Simulation summary

Compound, Case, Method, Remark, Desorption energy of the gaseous product [eV]
amorphous SiO2 with 4.1 OH per nm², "etch step (*O)3Si(OH) + HF(g) + H2O(g) → (*O)2SiF(OH) + *OH + H2O(g) (HF breaking the Si-O back bond, with H2O as the proton's relay), at a site where one Si atom starts bonded to O at 1.60, O at 1.63, O at 1.64, O at 1.64 Å, 1.45 nm² cell", HSE06-D3(BJ)//r²SCAN+rVV10, "not checked against measurements; a better way to the gas may need less; one patch of a glass that a learned potential made; one site of one small amorphous model; the surface is metastable, as it has a lower form", 0.70